Calculated properties

We ran r2SCAN+rVV10//rev-vdW-DF2 on bond cleavage in H2O2* to yield OOH* and H* on Mo(110) with an acetylacetonate adlayer of 2.3 ligands nm⁻² (1.75 nm² cell, acac: acetylacetonate) (remark: the same calculation in rev-vdW-DF2 missed its lab check on clean surfaces' barriers; the layer has a lower arrangement that the search missed; only an estimate, as no saddle converged; a reactant or product has no intact minimum; the clean surface's cell may differ in width; the clean surface's value is doubtful) and found that its change in transition-state energy from the clean surface, with both energies relative to the gas is 0.46 eV.
We ran r2SCAN+rVV10//rev-vdW-DF2 on the reaction Rh(MeCp)(chd)* → Rh(cyclo[CH2CHCHCHCHCH])(MeCp)* + H* on Rh(211) precovered with 11.2 H per nm² (1.78 nm² cell, chd: 1,3-cyclohexadiene) (remark: the same calculation in rev-vdW-DF2 missed its lab check on clean surfaces' barriers; the barrier may be too low, as DFT didn't follow the whole path; DFT didn't follow the whole path; the slab's lower magnetic state isn't used; the clean surface's value is doubtful; it binds differently on the clean surface) and found that its change in transition-state energy from the clean surface, with both energies relative to the gas is 0.76 eV.
When the surface reaction CH3CH2I* → CH3CHI* + H* over Ir(111) at a Me-amd coverage of 2.5 per nm² (1.61 nm² cell, Me-amd: N,N'-dimethylacetamidinate) is calculated with optB88-vdW//rev-vdW-DF2 (remark: the same calculation in rev-vdW-DF2 missed its lab check on clean surfaces' barriers; the clean surface's cell may differ in width), the change in transition-state energy from the clean surface, with both energies relative to the gas is 0.61 eV.
We ran r2SCAN+rVV10//rev-vdW-DF2 on adsorbed SiH2Cl2 → adsorbed SiHCl2 + adsorbed H on Co/Si-terminated CoSi(100) bearing 2.6 acac ligands per nm² (1.56 nm² cell, acac: acetylacetonate) (remark: the same calculation in rev-vdW-DF2 missed its lab check on clean surfaces' barriers; the slab's lower magnetic state isn't used; it binds differently on the clean surface; the clean surface's cell may differ in width) and found that its change in transition-state energy from the clean surface, with both energies relative to the gas is 1.00 eV.
We ran r2SCAN+rVV10//rev-vdW-DF2 on the reaction Ru(dmbd)(CO)3* → Ru(CH3C(CH2)C(CH2)CH2)(CO)3* + H* on Ru(10-15) precovered with 5.9 O per nm² (1.69 nm² cell, dmbd: 2,3-dimethylbutadiene) (remark: the same calculation in rev-vdW-DF2 missed its lab check on clean surfaces' barriers; the barrier may be too high, as the path starts above the reactants' lowest state; the layer rearranges into a higher form than its reference, and a lower one may exist; the search may have missed a lower arrangement of the layer; the clean surface was searched harder than the layer; it binds differently on the clean surface) and found that its change in transition-state energy from the clean surface, with both energies relative to the gas is 2.59 eV.
When the reaction NiCp(NO)* → Ni(Cp)* + NO* on Ni/Si-terminated NiSi(111) precovered with 1.9 (Cp) per nm² (1.54 nm² cell) is calculated with r2SCAN+rVV10//rev-vdW-DF2 (remark: the same calculation in rev-vdW-DF2 missed its lab check on clean surfaces' barriers; the clean surface's cell may differ in width), the change in transition-state energy from the clean surface, with both energies relative to the gas is 0.20 eV.
When the reaction Ti(CH3CH(CH3)O)4* → Ti(CH3CH(CH3)O)3(CH3C(CH3)O)* + H* on Si-terminated C54-TiSi2(111) precovered with 7.7 Cl per nm² (1.82 nm² cell) is calculated with rev-vdW-DF2 (remark: this method missed its lab check on clean surfaces' barriers; the surface itself rearranges; the layer rearranges into a higher form than its reference, and a lower one may exist; may include a further rebuilding of the surface; it binds differently on the clean surface), the change in transition-state energy from the clean surface, with both energies relative to the gas is 1.40 eV.
When the reaction WOF4* → WOF3* + F* on Si-terminated tetragonal WSi2(112) precovered with 14.5 F per nm² (1.24 nm² cell) is calculated with RPBE//rev-vdW-DF2 (remark: the layer has a lower arrangement that the search missed; the surface itself rearranges; the layer rearranges into a higher form than its reference, and a lower one may exist; may include a further rebuilding of the surface; it binds differently on the clean surface; the clean surface's value is doubtful), the change in transition-state energy from the clean surface, with both energies relative to the gas is 2.44 eV.